First-principles data

- La2Ni3Ru (R-3m): DFT (r2SCAN) bulk modulus B0 122 GPa
- Zr3RhPd2Zn3 (P-62m): DFT (r2SCAN) bulk modulus B0 141 GPa
- Er2Rh3Ge (R-3m): DFT (r2SCAN) bulk modulus B0 154 GPa
- PdCuIn4 (I422): DFT (r2SCAN) bulk modulus B0 84 GPa